Simulation summary

Task: estimate the DFT-LDA result for ordered ZnGeP$_{1.5}$Sb$_{0.5}$ in C2.
Answer: G$_{VRH}$ 47.60 GPa, Young's modulus (Voigt–Reuss–Hill average) 118.6 GPa, ω$_{max}$(Γ) of the simulation cell 372.2 cm^-1, Poisson's ratio from the Hill-averaged bulk and shear moduli 0.246, polycrystalline longitudinal sound velocity 5.394 km s⁻¹ and isotropic aggregate V$_{S}$ 3.131 km s⁻¹

Q: What does MACE-MPA-0 (machine-learned potential) give for chalcopyrite CuBSe$_{2}$ in I$\bar{4}$2d?
A: The G$_{VRH}$ is 36.38 GPa, the Young's modulus (Voigt–Reuss–Hill average) is 96.03 GPa, the elastic stiffness coefficient c$_{11}$ is 129.4 GPa, the elastic stiffness coefficient c$_{12}$ is 71.65 GPa, the elastic stiffness coefficient c$_{13}$ is 71.74 GPa and the elastic stiffness coefficient c$_{33}$ is 112.4 GPa.

Q: What does DFT (PBEsol) give for ZnMoN$_{2}$ in P6$_{3}$/mmc?
A: The G$_{VRH}$ is 114.2 GPa, the Young's modulus (Voigt–Reuss–Hill average) is 301.1 GPa, the elastic stiffness coefficient c$_{11}$ is 530.4 GPa, the elastic stiffness coefficient c$_{12}$ is 201.2 GPa and the elastic stiffness coefficient c$_{13}$ is 137.4 GPa.

Q: What does rVV10 give for PtPdTe$_{3}$S in P3m1?
A: The G$_{VRH}$ is 24.59 GPa, the Young's modulus (Voigt–Reuss–Hill average) is 64.56 GPa, the elastic stiffness coefficient c$_{11}$ is 123.7 GPa, the elastic stiffness coefficient c$_{12}$ is 49.15 GPa, the elastic stiffness coefficient c$_{13}$ is 37.87 GPa and the elastic stiffness coefficient c$_{33}$ is 59.73 GPa.